{"compound": "2H-SnS2", "space_group": "P-3m1, no. 164", "system": "two-dimensional structure, thickness of 2 layers", "method": "PET-MAD-S 1.6+D3(BJ) (machine-learned potential)", "cleavage energy E_cl [J/m²]": 0.30}
{"compound": "ordered In0.5Ga0.5S", "space_group": "P6_3mc, no. 186", "system": "two-dimensional structure, 1 ML", "method": "rVV10", "cleavage energy E_cl [J/m²]": 0.31}
{"compound": "BiSbTe3", "space_group": "C2/m, no. 12", "system": "two-dimensional structure, 1 ML", "method": "PET-OMat-S+D3(BJ) (machine-learned potential)", "cleavage energy E_cl [J/m²]": 0.39}
{"compound": "1T-SnSSe", "system": "two-dimensional structure, thickness of 2 layers", "method": "MACE-MPA-0+D3(BJ) (machine-learned potential)", "cleavage energy E_cl [J/m²]": 0.38}
{"compound": "1T-Sc2CCl2", "space_group": "P-3m1, no. 164", "system": "two-dimensional structure, thickness of 3 layers", "method": "LDA", "cleavage energy E_cl [J/m²]": 0.17}
{"compound": "AlB3P4", "space_group": "C2/m, no. 12", "system": "two-dimensional structure, thickness of 2 layers", "method": "rVV10", "cleavage energy E_cl [J/m²]": 0.39}
{"compound": "BiSbSe3", "space_group": "R3m, no. 160", "system": "two-dimensional structure, 1 ML", "method": "MACE-MPA-0+D3(BJ) (machine-learned potential)", "cleavage energy E_cl [J/m²]": 0.35}
{"compound": "rhombohedral Sb2Se3", "space_group": "R-3m, no. 166", "system": "two-dimensional structure, thickness of 2 layers", "method": "PET-MAD-S 1.6+D3(BJ) (machine-learned potential)", "cleavage energy E_cl [J/m²]": 0.37}
{"compound": "WMoS2Se2", "space_group": "Cm", "system": "sheet, 2 layers", "method": "r²SCAN+D3(BJ)", "cleavage energy E_cl [J/m²]": 0.45}
{"compound": "HfSSe", "space_group": "P3m1, no. 156", "system": "two-dimensional structure, thickness of 3 layers", "method": "PET-OMAD-S+D3(BJ) (machine-learned potential)", "cleavage energy E_cl [J/m²]": 0.72}
{"compound": "α-SnO", "space_group": "P4/nmm", "system": "sheet, 4 layers", "method": "vdW-DF-C09", "cleavage energy E_cl [J/m²]": 0.62}
{"compound": "zirconium tin selenide (ZrSnSe4)", "space_group": "P2/m, no. 10", "system": "two-dimensional structure, thickness of 2 layers", "method": "LDA", "cleavage energy E_cl [J/m²]": 0.27}
{"compound": "cadmium chloride (CdCl2)", "space_group": "R-3m, no. 166", "system": "two-dimensional structure, thickness of 5 layers", "method": "revPBE+D3(BJ)", "cleavage energy E_cl [J/m²]": 0.29}
{"compound": "ordered SnS0.5Se1.5", "space_group": "Cm, no. 8", "system": "two-dimensional structure, thickness of 3 layers", "method": "PET-OMat-S+D3(BJ) (machine-learned potential)", "cleavage energy E_cl [J/m²]": 0.37}
{"compound": "TiSn2SSe5", "space_group": "Cm, no. 8", "system": "two-dimensional structure, 1 ML", "method": "PBE+D3(BJ)", "cleavage energy E_cl [J/m²]": 0.38}
{"compound": "ordered Sb2Se0.5Te2.5", "space_group": "C2/m, no. 12", "system": "two-dimensional structure, thickness of 2 layers", "method": "r²SCAN+D3(BJ)", "cleavage energy E_cl [J/m²]": 0.33}
{"compound": "BiSbSTe2", "space_group": "R3m, no. 160", "system": "two-dimensional structure, 1 ML", "method": "PBE+D3(BJ)", "cleavage energy E_cl [J/m²]": 0.61}
{"compound": "hexagonal graphite (C)", "system": "two-dimensional structure, thickness of 3 layers", "method": "rev-vdW-DF2", "cleavage energy E_cl [J/m²]": 0.44}
{"compound": "tungsten rhenium sulfide (W2ReS6)", "space_group": "Cm, no. 8", "system": "two-dimensional structure, thickness of 2 layers", "method": "optB88-vdW", "cleavage energy E_cl [J/m²]": 0.54}
{"compound": "copper nickel iodide (CuNi2I6)", "space_group": "C2/m, no. 12", "system": "two-dimensional structure, thickness of 2 layers", "method": "WC", "remark": "not the ground state; doubtful: it includes the strain energy of another functional's geometry", "cleavage energy E_cl [J/m²]": 0.04}
{"compound": "SnSb2Te4", "space_group": "R-3m, no. 166", "system": "two-dimensional structure, thickness of 2 layers", "method": "LDA", "cleavage energy E_cl [J/m²]": 0.32}
{"compound": "ordered In0.5Ga0.5Se", "space_group": "P6_3mc, no. 186", "system": "two-dimensional structure, thickness of 3 layers", "method": "r²SCAN+D4", "cleavage energy E_cl [J/m²]": 0.23}
{"compound": "P-AuBr", "system": "two-dimensional structure, thickness of 3 layers", "method": "r²SCAN+D3(BJ)", "cleavage energy E_cl [J/m²]": 0.28}
{"compound": "α-SnSe", "system": "two-dimensional structure, thickness of 2 layers", "method": "rev-vdW-DF2", "remark": "doubtful", "cleavage energy E_cl [J/m²]": 0.49}
{"compound": "1T-TiSe2", "space_group": "P-3m1", "system": "sheet, 2 layers", "method": "PBE+D3(BJ)", "cleavage energy E_cl [J/m²]": 0.60}
{"compound": "Sb2OS2", "space_group": "C2/m", "system": "sheet, 1 layer", "method": "rev-vdW-DF2", "cleavage energy E_cl [J/m²]": 0.42}
{"compound": "ZrSSe", "space_group": "P6_3mc, no. 186", "system": "two-dimensional structure, thickness of 2 layers", "method": "PBE+D3(BJ)", "cleavage energy E_cl [J/m²]": 0.43}
{"compound": "r-BN", "space_group": "R3m, no. 160", "system": "two-dimensional structure, thickness of 4 layers", "method": "rev-vdW-DF2", "cleavage energy E_cl [J/m²]": 0.39}
{"compound": "ordered Sn0.5Ge0.5S", "space_group": "P2_1/m, no. 11", "system": "two-dimensional structure, 1 ML", "method": "rev-vdW-DF2", "remark": "doubtful", "cleavage energy E_cl [J/m²]": 0.50}
{"compound": "3R-MoSSe", "space_group": "R3m", "system": "sheet, 3 layers", "method": "SevenNet-l3i5+D3(BJ) (machine-learned potential)", "cleavage energy E_cl [J/m²]": 0.55}
{"compound": "ordered InTe0.5Se0.5", "space_group": "Cm, no. 8", "system": "two-dimensional structure, 1 ML", "method": "PBE+D3(BJ)", "cleavage energy E_cl [J/m²]": 0.31}
{"compound": "Hf3ZrS4Se4", "space_group": "P3m1", "system": "sheet, 2 layers", "method": "PBE+D3(BJ)", "cleavage energy E_cl [J/m²]": 0.47}